| crystal | space group | method | result | observed |
|---|---|---|---|---|
| monoclinic Fe5Co3 | C2/m, no. 12 | r2SCAN | ΔE_f -0.15 eV atom⁻¹ | - |
| Ta2Ni3Ir3 | Pmmm | r2SCAN | DOS(E_F) 0.40 per eV per atom | - |
| rhombohedral CaMn4O8 | R-3m, no. 166 | r2SCAN+U | logarithmic derivative of the magnetic moment with respect to volume 0.37; bulk modulus of elasticity 87.5 GPa | - |
| Pd2AuZn4 | I4/mmm | r2SCAN | real part of the dielectric constant at a wavelength of 633 nm -16; imaginary permittivity ε″ at 633 nm 8.0 | - |
| Li4Ba3Si2N6 | C2/m | r2SCAN | m_e* 0.80 m_e | - |
| monoclinic Ba2Ti3Ir4O18 | P21/c, no. 14 | HSE06 | highest Ir on-site moment magnitude within atom-centered spheres 0.69 μ_B; highest O on-site moment magnitude within atom-centered spheres 0.15 μ_B | - |
| tetragonal Pd5In2Sb | I4/mmm, no. 139 | r2SCAN | unscreened Drude plasma energy 5.60 eV; lowest principal unscreened plasma frequency 4.65 eV; position of the lowest plasmon resonance 12.06 eV; negative of the ratio of the real to the imaginary part of the permittivity at 633 nm 0.51; solar absorptance of an opaque sample 36 %; visible light transmittance of a 10 nm film 36 % | - |
| orthorhombic LaCoAl4 | Cmcm, no. 63 | r2SCAN | CIELAB lightness L* 79; CIELAB a* 0.00; colour coordinate b* -1; C* 1 | - |
| triclinic Pt2AgAu4 | P1, no. 1 | r2SCAN | ΔE_f 0.00 eV atom⁻¹ | - |
| monoclinic C10H12S3 | C2/m, no. 12 | r2SCAN+rVV10 | m_e* 7.80 m_e | - |
| rhombohedral InGaO3 | R-3, no. 148 | GW (G₀W₀@r2SCAN) | calculated energy band gap 3.79 eV | InGaO3 (β-Ga2O3 type, C2/m): band gap = 3.3 eV (approximate) |
| monoclinic YbYCl6 | C2, no. 5 | r2SCAN+rVV10 | m*_h,b 6.0 m_e; hole band mass in a direction inclined at 7° to [100] 7.2 m_e; m_h* (7° from c*) 25 m_e | - |